| Compound | Space group | Case | Theory | Result |
|---|---|---|---|---|
| Al2AgTi (1 1 0) | P4mm, no. 99 | 8.4 Å thick | DFT (PBEsol) | work function 4.1 eV |
| AlSrSiH | - | (11-20) slab, around 8 angstroms thick, outermost hydrogen swapped out for fluorine | hybrid DFT (HSE06) | conduction band minimum below the vacuum level 3.0 eV |